{"formula": "TiFeP", "sg": "Pnma", "case": "(001) surface, 13.4 Å film", "xc": "PBEsol", "density of states within about 0.2 eV of the Fermi level [states/eV per atom]": 0.816, "spin polarisation near the Fermi level [%]": -10.56, "largest spin moment on one atom [μB]": 1.544}